DFT results

With LAK, we obtain for Sc2HfVO (P4/mmm) (remark: not the ground state) a DOS near EF (about ±0.2 eV) of 0.645 states/eV per atom, a spin polarization ratio near the Fermi energy of -16.09 % and a highest spin magnetic moment among all atomic sites of 1.904 μ_B.
Calculations on Sc₃Zn₂Cd (P4/mmm) with LDA yield a DOS near EF (about ±0.2 eV) of 1.030 states/eV per atom.
Calculations on Mo₄Si₂CN (P-3m1) with r²SCAN-L yield a DOS near EF (about ±0.2 eV) of 0.821 states/eV per atom.
Calculations on AlSc₂In (Pmmm) (on the lattice of MgSc2In) with MS2 yield a DOS near EF (about ±0.2 eV) of 0.838 states/eV per atom and a mean carrier speed at the Fermi energy of 2.860 10⁵ m/s.
Calculations on Sc₂TiN (Immm) (on the lattice of Sc2ZrN) with PBEsol yield a DOS near EF (about ±0.2 eV) of 0.938 states/eV per atom and a mean carrier speed at the Fermi energy of 2.183 10⁵ m/s.
With LDA, we obtain for Mg₂NiPd (Fm-3m) a DOS near EF (about ±0.2 eV) of 0.503 states/eV per atom and a mean carrier speed at the Fermi energy of 5.919 10⁵ m/s.
With optB88-vdW, we obtain for RuB (ruthenium monoboride) (P6₃/mmc) a DOS near EF (about ±0.2 eV) of 0.256 states/eV per atom and a mean carrier speed at the Fermi energy of 6.651 10⁵ m/s.
With r²SCAN+D3(BJ)-ATM, we obtain for Sc₂N (P6₃mc) (+1.2% biaxial strain in the (11-20) plane) a DOS near EF (about ±0.2 eV) of 0.715 states/eV per atom, an elastic strain energy of 3.298 meV atom⁻¹ and a mean in-plane stress σ∥ (positive = tensile) of 2.745 GPa.
Calculations on HfAg₂ (P4/nmm) (at 2.5 GPa) with PBEsol (remark: doubtful) yield a DOS near EF (about ±0.2 eV) of 0.358 states/eV per atom.
With MS2, we obtain for BaAg₂Al (R-3m) a DOS near EF (about ±0.2 eV) of 0.553 states/eV per atom and a mean carrier speed at the Fermi energy of 5.771 10⁵ m/s.
With r²SCAN+SOC, we obtain for Ir₂RhAg (Pmm2) a DOS near EF (about ±0.2 eV) of 1.011 states/eV per atom and a mean carrier speed at the Fermi energy of 3.333 10⁵ m/s.
With rVV10, we obtain for Ge2Te3 (R-3m) a DOS near EF (about ±0.2 eV) of 0.695 states/eV per atom.
With rVV10, we obtain for HfTaSnSe₆ (P3m1) a DOS near EF (about ±0.2 eV) of 0.310 states/eV per atom, a GH of 21.48 GPa, an E_Hill of 53.99 GPa, an elastic stiffness constant C11 of 108.7 GPa, an elastic stiffness constant C12 of 27.73 GPa and an elastic stiffness constant C13 of 13.48 GPa.
With r²SCAN+rVV10, we obtain for W2MoGeC4 (P3m1) (-0.5% biaxial strain in the (11-20) plane) a DOS near EF (about ±0.2 eV) of 0.480 states/eV per atom, an elastic strain energy of 0.684 meV atom⁻¹ and a mean in-plane stress σ∥ (positive = tensile) of -1.788 GPa.
With PBEsol, we obtain for MnP-type nickel monosilicide (Pnma) (-3% uniaxial strain along [001]) a DOS near EF (about ±0.2 eV) of 0.227 states/eV per atom, an elastic strain energy of 4.863 meV atom⁻¹ and a uniaxial stress (tension positive) of -4.431 GPa.
Calculations on La₃RuZn₂ (P4/mmm) (-2.4% biaxial strain in the (001) plane) with r2SCAN yield a DOS near EF (about ±0.2 eV) of 0.922 states/eV per atom, an elastic strain energy of 6.281 meV atom⁻¹ and a mean in-plane stress σ∥ (positive = tensile) of -1.681 GPa.